Compound	Symmetry	System	Theory	Lattice thermal conductivity along c at 300 K by the Boltzmann equation in r2SCAN [W/(m K)]
ordered Sn₀.₃₇₅Ge₀.₅Si₀.₁₂₅	P4̄3m	temperature: 300	r2SCAN+rVV10	26.42
Sr2HfZrN4	R-3m	temperature: 300	DFT (r2SCAN)	3.81